crystal & symmetry & system & experiment & functional & remark & result \\
\hline
TbBa5Te3 & No. 129 & - & - & DFT (r2SCAN) & 4f moments left out; the magnetic order is undecided & magnetic moment 0.08 μ_B/atom \\
Zn4YGe2 & No. 62 & - & - & DFT (r2SCAN) & - & average volume per atom 17.9 A^3/atom \\
MnBeF6 & No. 9 & species: F2, start: crystal & - & r2SCAN+U & - & weight fraction released as F2 in the first step 10.7 % \\
ScFeZn7O10 & No. 6 & - & - & r2SCAN+U & - & average volume per atom 11.7 A^3/atom \\
famatinite Cu3SbS4 & No. 121 & - & - & DFT (r2SCAN) & - & modulus of rigidity 30 GPa; Young's modulus 80 GPa \\
orthorhombic dicobalt silicide & - & - & formation enthalpy = -28 kcal/mol (298 K) & DFT (r2SCAN) & - & formation energy -0.32 eV per atom \\
CrScF6 & No. 225 & - & - & r2SCAN+U & - & computed Eg^dir 3.82 eV \\
SiTeSe & P-1 & - & - & r2SCAN+rVV10 & - & formation energy -0.29 eV per atom \\